First-principles data

Q: What does r2SCAN give for Li$_{2}$Th$_{2}$CAs$_{2}$ (R$\bar{3}$m, No. 166)?
A: The incompressibility is 75 GPa.